Nb1 P2 Ta1 [Pmm2], +1.5% biaxial strain in the (010) plane by HSE12s -> electronic density of states near the Fermi level (within about 0.2 eV) 0.086 states/eV per atom, E_strained − E_unstrained 7.609 meV atom⁻¹, direction-averaged in-plane stress σip (positive for tension) 5.213 GPa